With r²SCAN, we obtain for a Ga atom (bonded to 4 O; to 5 O without the defect; 2.49 Å from the defect) at an O vacancy (charge +2; the missing O was bonded to 3 Ga; nearest metals Ga at 2.1 Å, Ga at 2.5 Å, Ga at 2.8 Å, Ga at 3.1 Å and Ga at 3.2 Å) in amorphous In-Ga oxide (In:Ga = 1:5) (remark: not checked against measurements; a learned potential made the glass; without the cell's charged background, about 0.2 eV higher per unit of positive charge; with the core hole its sign may differ) an initial-state gallium 1s core-electron binding energy minus its mean value in the film without defects of 0.05 eV and an initial-state Ga 1s core-level binding energy shift relative to the same atom in the defect-free structure of 0.08 eV.
Calculations on a Ga atom (bonded to 5 O; to 4 O without the defect; 2.67 Å from the defect) at interstitial H (charge +1; as a hydroxyl; nearest metals Ga at 2.5 Å, In at 2.6 Å, Ga at 2.6 Å, Ga at 2.7 Å and In at 2.8 Å) in amorphous In-Ga oxide (In:Ga = 1:1) with r²SCAN (remark: not checked against measurements; a learned potential made the glass; includes a lasting rearrangement of the glass; without the cell's charged background, about 0.2 eV higher per unit of positive charge; with the core hole its sign may differ) yield an initial-state gallium 1s core-electron binding energy minus its mean value in the film without defects of 0.23 eV and an initial-state Ga 1s core-level binding energy shift relative to the same atom in the defect-free structure of 0.36 eV.
Calculations on a Ga atom (bonded to 5 O; 3.93 Å from the defect) at interstitial H (charge -1; as H on metal; nearest metals Ga at 1.6 Å, Ga at 2.3 Å, Ga at 3.0 Å, Ga at 3.1 Å and Ga at 3.2 Å) in amorphous Ga2O3 with r²SCAN (remark: not checked against measurements; a learned potential made the glass; usually not the lowest form at this charge; without the cell's charged background, about 0.2 eV higher per unit of positive charge; with the core hole its sign may differ) yield an initial-state gallium 1s core-electron binding energy minus its mean value in the film without defects of -0.07 eV and an initial-state Ga 1s core-level binding energy shift relative to the same atom in the defect-free structure of -0.23 eV.
With r²SCAN, we obtain for a Ga atom (bonded to 5 O; 3.73 Å from the defect) at an O vacancy holding one H (charge -1; as H on metal; the missing O was bonded to 2 In, 1 Ga and 1 Zn; nearest metals In at 1.7 Å, Zn at 2.2 Å, Ga at 2.3 Å, In at 3.1 Å and Ga at 3.4 Å) in amorphous oxide with a metal composition of In:Ga:Zn = 2:3:1 (remark: not checked against measurements; a learned potential made the glass; it may ionize in a larger cell; metals trap two of the electrons, and in HSE06 such forms are almost never as stable as charge +1; without the cell's charged background, about 0.2 eV higher per unit of positive charge; with the core hole its sign may differ) an initial-state gallium 1s core-electron binding energy minus its mean value in the film without defects of -0.04 eV and an initial-state Ga 1s core-level binding energy shift relative to the same atom in the defect-free structure of 0.02 eV.
Calculations on a Ga atom (bonded to 4 O; to 5 O without the defect; 2.97 Å from the defect) at interstitial H (charge -1; as a hydroxyl; nearest metals Ga at 2.4 Å, Zn at 2.5 Å, Zn at 2.5 Å, Ga at 2.6 Å and Ga at 2.7 Å) in non-crystalline Ga-Zn oxide of metal composition Ga:Zn = 5:1 with r²SCAN (remark: not checked against measurements; a learned potential made the glass; metals trap two of the electrons; includes a lasting rearrangement of the glass; without the cell's charged background, about 0.2 eV higher per unit of positive charge; with the core hole its sign may differ) yield an initial-state gallium 1s core-electron binding energy minus its mean value in the film without defects of 0.56 eV and an initial-state Ga 1s core-level binding energy shift relative to the same atom in the defect-free structure of 0.58 eV.
With r²SCAN, we obtain for a Ga atom (bonded to 4 O; 3.40 Å from the defect) at interstitial H (charge -1; as H on metal; nearest metals Ga at 1.6 Å, Zn at 1.8 Å, Ga at 2.9 Å, Ga at 3.2 Å and In at 3.4 Å) in amorphous oxide with a metal composition of In:Ga:Zn = 3:2:1 (remark: not checked against measurements; a learned potential made the glass; usually not the lowest form at this charge; without the cell's charged background, about 0.2 eV higher per unit of positive charge; with the core hole its sign may differ) an initial-state gallium 1s core-electron binding energy minus its mean value in the film without defects of -0.16 eV and an initial-state Ga 1s core-level binding energy shift relative to the same atom in the defect-free structure of -0.07 eV.
Calculations on a Ga atom (bonded to 5 O; 3.19 Å from the defect) at an O vacancy holding one H (charge -1; as H on metal; the missing O was bonded to 1 In, 1 Ga and 1 Zn; nearest metals Zn at 2.2 Å, Ga at 2.2 Å, In at 2.5 Å, Ga at 2.8 Å and Zn at 3.1 Å) in amorphous oxide with a metal composition of In:Ga:Zn = 1:4:1 with r²SCAN (remark: not checked against measurements; a learned potential made the glass; it may ionize in a larger cell; metals trap two of the electrons, and in HSE06 such forms are almost never as stable as charge +1; without the cell's charged background, about 0.2 eV higher per unit of positive charge; with the core hole its sign may differ) yield an initial-state gallium 1s core-electron binding energy minus its mean value in the film without defects of -0.10 eV and an initial-state Ga 1s core-level binding energy shift relative to the same atom in the defect-free structure of -0.02 eV.
With r²SCAN, we obtain for a Ga atom (neighbours O at 1.87, 1.91, 1.93, 2.09 and 2.10 Å; nearest metal Ga at 2.95 Å) in non-crystalline In-Ga oxide of metal composition In:Ga = 2:1 (quenched structure 4, no defects) (remark: not checked against measurements; a learned potential made the glass) an initial-state gallium 1s core-electron binding energy minus its mean value in the film without defects of 0.48 eV.
Calculations on a Ga atom (bonded to 4 O; 3.50 Å from the defect) (the higher in shift of 2 such) at an O vacancy holding two H (charge +2; as one H on metal and a hydroxyl; the missing O was bonded to 2 In and 1 Ga; nearest metals Ga at 1.9 Å, In at 2.7 Å, Ga at 3.0 Å, Ga at 3.2 Å and In at 3.4 Å) in non-crystalline In-Ga oxide of metal composition In:Ga = 1:2 with r²SCAN (remark: not checked against measurements; a learned potential made the glass; without the cell's charged background, about 0.2 eV higher per unit of positive charge; with the core hole its sign may differ) yield an initial-state gallium 1s core-electron binding energy minus its mean value in the film without defects of 0.18 eV and an initial-state Ga 1s core-level binding energy shift relative to the same atom in the defect-free structure of -0.06 eV.
With r²SCAN, we obtain for a Ga atom (bonded to 4 O; 1.50 Å from the defect) at an O vacancy (charge 0; the missing O was bonded to 2 Ga and 1 Zn; nearest metals Ga at 1.5 Å, Ga at 1.7 Å, Zn at 2.1 Å, Ga at 3.2 Å and In at 3.5 Å) in amorphous oxide with a metal composition of In:Ga:Zn = 10:1:1 (remark: not checked against measurements; a learned potential made the glass; it may ionize in a larger cell; with the core hole its sign may differ) an initial-state gallium 1s core-electron binding energy minus its mean value in the film without defects of -0.05 eV and an initial-state Ga 1s core-level binding energy shift relative to the same atom in the defect-free structure of 0.23 eV.
With r²SCAN, we obtain for a Ga atom (with a share of the trapped electrons; neighbours O at 1.81, 1.96 and 1.99 Å; nearest metal Ga at 2.59 Å; 1.46 Å from the defect) at an O vacancy with one H 2.8 Å away (charge -1; as H on metal; the missing O was bonded to 2 Ga and 1 Zn; the metals nearest to the vacant site are Ga at 1.5 Å, Ga at 1.5 Å, Zn at 2.6 Å, Ga at 3.5 Å and Zn at 3.5 Å) in non-crystalline Ga-Zn oxide of metal composition Ga:Zn = 2:1 (remark: not checked against measurements; a learned potential made the glass; metals trap two of the electrons; without the cell's charged background, about 0.2 eV higher per unit of positive charge; with the core hole its sign may differ) an initial-state gallium 1s core-electron binding energy minus its mean value in the film without defects of -0.10 eV and an initial-state Ga 1s core-level binding energy shift relative to the same atom in the defect-free structure of -0.04 eV.
With r²SCAN, we obtain for a Ga atom (bonded to 5 O; to 4 O without the defect; 3.37 Å from the defect) at interstitial H (charge -1; as H on metal; nearest metals Zn at 1.7 Å, Ga at 1.9 Å, Ga at 2.8 Å, In at 2.8 Å and Zn at 2.9 Å) in amorphous oxide with a metal composition of In:Ga:Zn = 1:3:6 (remark: not checked against measurements; a learned potential made the glass; usually not the lowest form at this charge; without the cell's charged background, about 0.2 eV higher per unit of positive charge; with the core hole its sign may differ) an initial-state gallium 1s core-electron binding energy minus its mean value in the film without defects of -0.16 eV and an initial-state Ga 1s core-level binding energy shift relative to the same atom in the defect-free structure of 0.02 eV.
With r²SCAN, we obtain for a Ga atom (bonded to 5 O; to 4 O without the defect; 3.25 Å from the defect) at an O vacancy with one H 3.6 Å away (charge -1; as H on metal; the missing O was bonded to 2 In and 1 Zn; the metals nearest to the vacant site are Zn at 1.4 Å, Ga at 1.5 Å, In at 2.4 Å, Zn at 2.9 Å and Zn at 3.5 Å) in a-InGaZnO₄ cooled at a rate of 3 × 10¹² K/s (remark: not checked against measurements; a learned potential made the glass; metals trap two of the electrons, and in HSE06 such forms are almost never as stable as charge +1; without the cell's charged background, about 0.2 eV higher per unit of positive charge; with the core hole its sign may differ) an initial-state gallium 1s core-electron binding energy minus its mean value in the film without defects of 0.21 eV and an initial-state Ga 1s core-level binding energy shift relative to the same atom in the defect-free structure of 0.21 eV.
Calculations on a Ga atom (bonded to 4 O; 3.86 Å from the defect) at an O vacancy (charge +2; the missing O was bonded to 1 Ga and 3 Zn; nearest metals Ga at 2.1 Å, Zn at 2.7 Å, Zn at 2.8 Å, Zn at 2.9 Å and Ga at 3.2 Å) in amorphous Ga-Zn oxide (Ga:Zn = 1:1) with r²SCAN (remark: not checked against measurements; a learned potential made the glass; includes a lasting rearrangement of the glass; without the cell's charged background, about 0.2 eV higher per unit of positive charge; with the core hole its sign may differ) yield an initial-state gallium 1s core-electron binding energy minus its mean value in the film without defects of 0.36 eV and an initial-state Ga 1s core-level binding energy shift relative to the same atom in the defect-free structure of -0.06 eV.
With r²SCAN, we obtain for a Ga atom (bonded to 4 O; 3.94 Å from the defect) at interstitial H (charge +1; as a hydroxyl; nearest metals Zn at 2.3 Å, Zn at 2.4 Å, Ga at 2.5 Å, Zn at 2.5 Å and Zn at 2.5 Å) in non-crystalline Ga-Zn oxide of metal composition Ga:Zn = 1:2 (remark: not checked against measurements; a learned potential made the glass; without the cell's charged background, about 0.2 eV higher per unit of positive charge; with the core hole its sign may differ) an initial-state gallium 1s core-electron binding energy minus its mean value in the film without defects of 0.60 eV and an initial-state Ga 1s core-level binding energy shift relative to the same atom in the defect-free structure of 0.10 eV.